| Formula | System | Theory | Remark | Result |
|---|---|---|---|---|
| OH-covered β-Ga<sub>2</sub>O<sub>3</sub>(010) (terminal hydroxyl density 5.8 nm⁻², bridging hydroxyl density 5.8 nm⁻²) | O atom (in CHO2; bonded to C, and to Ga of the surface; one of 2 alike) of the adsorbed product of the step OH* + HCOOH → O2CH* + H2O, coverage 0.73 per nm² | HSE06 ΔSCF on r²SCAN+rVV10 geometries | its lab check passed, but had no case like this; the product may have lower forms | O 1s BE (vs. E<sub>vac</sub> of the adsorbate-free surface, one-point calibration to experiment) 537.31 eV; E<sub>B</sub>(O 1s) − E<sub>B</sub>(substrate O 1s) 1.55 eV |
| clean monoclinic HfO<sub>2</sub>(001) slab | O atom (bonded to C, and to Hf of the surface) of intact adsorbed HCOOH, coverage 0.95 per nm² | r²SCAN ΔSCF on r²SCAN+rVV10 geometries | its lab check passed, but had no case like this; the surface is metastable, as it has a lower form; at best metastable, as a reacted form is lower; a bond of the surface opens | O 1s BE (vs. E<sub>vac</sub> of the adsorbate-free surface, one-point calibration to experiment) 537.43 eV; E<sub>B</sub>(O 1s) − E<sub>B</sub>(substrate O 1s) 1.38 eV; O 1s XPS shift due to initial-state effects, measured from the substrate's own peak 0.41 eV; final-state relaxation term in BE(O 1s) − BE(substrate O 1s) 0.97 eV |
| hydroxylated (0001) surface of hexagonal La<sub>2</sub>O<sub>3</sub> with 10.0 OH groups per nm² | surface O atom (bonded to H and La, and to Ta of the adsorbate; donating an H bond to O; 0.3 Å above the adsorbate-free surface's top heavy atom) beside the adsorbed product of the step O-Ta(NMe2)4* + H2O → O-Ta(NMe2)3(OH)* + HNMe2 (earlier: Ta(NMe2)5 binds at O-H and loses NMe2 as HNMe2), coverage 0.83 per nm² | HSE06 ΔSCF on r²SCAN+rVV10 geometries | its lab check passed, but had no case like this; one of several forms of this termination; the surface is metastable, as it has a lower form; the product may have lower forms; a little less sure, as it converged slowly | O 1s BE (vs. E<sub>vac</sub> of the adsorbate-free surface, one-point calibration to experiment) 534.29 eV |
| amorphous SiO2 with 4.1 OH per nm² | O atom (in a molecule with no bond to the surface; bonded to C; accepting 2 H bonds from O) of intact adsorbed HCHO, coverage 0.69 per nm² | r²SCAN ΔSCF on r²SCAN+rVV10 geometries | its lab check passed, but had no case like this; one small patch, and a learned potential made the glass; the surface is metastable, as it has a lower form; at best metastable, as a reacted form is lower; less sure, as electrons probably drifted into a level that the hole pulls down | O 1s BE (vs. E<sub>vac</sub> of the adsorbate-free surface, one-point calibration to experiment) 539.59 eV; E<sub>B</sub>(O 1s) − E<sub>B</sub>(substrate O 1s) 1.39 eV; final-state relaxation term in BE(O 1s) − BE(substrate O 1s) 0.19 eV |
| hydroxylated anatase TiO2(001), with 4.7 terminal OH per nm² | surface O atom (bonded to Ti, and to Ti of the adsorbate; level with the adsorbate-free surface's top heavy atom; one of 2 alike) beside the adsorbed product of the step (O)2TiCl2* + H2O → (O)2TiCl(OH)* + HCl (earlier: TiCl4 binds at O-H and loses Cl as HCl, then the grafted group loses Cl as HCl to another O-H), coverage 0.78 per nm² | r²SCAN ΔSCF on r²SCAN+rVV10 geometries | its lab check passed, but had no case like this; the real surface's full reconstruction is left out; the product may have lower forms | O 1s BE (vs. E<sub>vac</sub> of the adsorbate-free surface, one-point calibration to experiment) 535.96 eV; E<sub>B</sub>(O 1s) − E<sub>B</sub>(substrate O 1s) 0.31 eV; O 1s XPS shift due to initial-state effects, measured from the substrate's own peak -0.07 eV; final-state relaxation term in BE(O 1s) − BE(substrate O 1s) 0.38 eV |
| clean (1-102) face of Al<sub>2</sub>O<sub>3</sub> in the alpha phase | surface O atom (bonded to H and 3 Al; donating an H bond to O; 0.1 Å above the adsorbate-free surface's top heavy atom) beside reacted acetylacetone (enol) (split into C5H7O2 (on Al) and H (on O)), coverage 0.82 per nm² | r²SCAN ΔSCF on r²SCAN+rVV10 geometries | other products may be lower | O 1s BE (vs. E<sub>vac</sub> of the adsorbate-free surface, one-point calibration to experiment) 538.00 eV; E<sub>B</sub>(O 1s) − E<sub>B</sub>(substrate O 1s) 1.98 eV; O 1s XPS shift due to initial-state effects, measured from the substrate's own peak 1.39 eV; final-state relaxation term in BE(O 1s) − BE(substrate O 1s) 0.59 eV |
| hydroxylated wz-ZnO(0001) (5.6 μ-OH nm⁻²) | surface O atom (bonded to H and 2 Zn; 0.2 Å above the adsorbate-free surface's top heavy atom) beside the adsorbed product of the step O-GaMe2* + H2O → O-GaMe(OH)* + CH4 (earlier: GaMe3 binds at O-H and loses Me as CH4), coverage 0.92 per nm² | HSE06 ΔSCF on r²SCAN+rVV10 geometries | its lab check passed, but had no case like this; the slab has an unscreened polarization field; the slab's own field lowers the top's lines by roughly 0.2 eV against the substrate's; the product may have lower forms | O 1s BE (vs. E<sub>vac</sub> of the adsorbate-free surface, one-point calibration to experiment) 534.45 eV; E<sub>B</sub>(O 1s) − E<sub>B</sub>(substrate O 1s) 1.34 eV |
| hydroxylated (-111) surface of monoclinic ZrO<sub>2</sub> with 4.5 bridging OH groups per nm² | O atom (in C9H17N2O3Zr; bonded to C and O, and to Zr of the surface) of the adsorbed product of the step O-Zr(C5H5)(NMe2)2* + O3 → O-Zr(C5H5)(NMe2)(NMeCH2-OOOH)* (earlier: ZrCp(NMe2)3 binds at O-H and loses NMe2 as HNMe2), coverage 0.75 per nm² | PBEsol ΔSCF on r²SCAN+rVV10 geometries | its lab check passed, but had no case like this; the product may have lower forms; less sure, as electrons probably drifted into a level that the hole pulls down | O 1s BE (vs. E<sub>vac</sub> of the adsorbate-free surface, one-point calibration to experiment) 538.00 eV; E<sub>B</sub>(O 1s) − E<sub>B</sub>(substrate O 1s) 3.17 eV |
| amorphous HfO<sub>2</sub> layer between (001)-oriented Ti<sub>3</sub>AlC electrodes | O atom (bonded to 1 Ti at 2.00 Å and 2 Hf at 2.00 to 2.04 Å; 4.1 Å from the defect's centre; 2.0 Å into the amorphous HfO2 from the electrode's outer plane) at a C vacancy (2.0 Å into the electrode from the electrode's outer plane) in a stack | LAK ΔSCF on r²SCAN geometries | atoms' shifts narrowly missed their lab check; one small model of the interface; the stack's own moments are left out; the oxide's binding energies are probably too high | O 1s XPS peak position in binding energy (E<sub>F</sub> = 0, calibrated to one measured peak) 530.74 eV |
| adsorbate-free Al(111) | O atom (bonded to H and C, and to Al of the surface) of intact adsorbed hexafluoroacetylacetone (enol), coverage 0.91 per nm² | PBEsol ΔSCF on r²SCAN+rVV10 geometries | its lab check passed, but had no case like this | O 1s core-level binding energy (CLBE, Fermi-level reference, aligned to one measured peak) 533.85 eV |
| monoclinic HfO2(010) between W(110) electrodes with 5.6 more O per nm² | O atom (bonded to 2 W at 2.04 to 2.11 Å and 1 Hf at 2.05 Å; 3.6 Å from the defect's centre; 1.6 Å into the monoclinic HfO2(010) from the electrode's outer plane) at H on O's site (1.8 Å into the monoclinic HfO2(010) from the electrode's outer plane) in a stack | LAK ΔSCF on r²SCAN geometries | atoms' shifts narrowly missed their lab check; one small model of the interface; includes a wider rearrangement of the stack; the oxide's binding energies are probably too high | O 1s XPS peak position in binding energy (E<sub>F</sub> = 0, calibrated to one measured peak) 530.20 eV |
| β-Si<sub>3</sub>N<sub>4</sub>(0001) slab terminated by 6.0 NH<sub>2</sub> and 6.0 NH per square nanometer of surface | O atom (in C6H14O3V; bonded to C and V; accepting an H bond from N; one of 2 alike) of the adsorbed product of the step N-H* + VO(OiPr)3 → N-VO(OiPr)2* + iPrOH, coverage 0.67 per nm² | r²SCAN ΔSCF on r²SCAN+rVV10 geometries | its lab check passed, but had no case like this; the product may have lower forms | O 1s BE (vs. E<sub>vac</sub> of the adsorbate-free surface, one-point calibration to experiment) 535.55 eV |